DFT results

Task: estimate the RPBE ΔSCF on r2SCAN+rVV10 geometries result for a surface Rh atom (bonded to 9 Rh, and to 2 C of the adsorbate; 0.2 Å above the adsorbate-free surface's top heavy atom) beside intact adsorbed dicobalt hexacarbonyl tert-butylacetylene on clean (111) surface of rhodium (adsorbate coverage of 1.01 per nm²) (remark: its lab check passed, but had no case like this; partly dissociated, with a bond stretched by over 18%; at best metastable, as a reacted form is lower).
Answer: core-level Rh 3d5/2 binding-energy shift (relative to the substrate's own line) -0.11 eV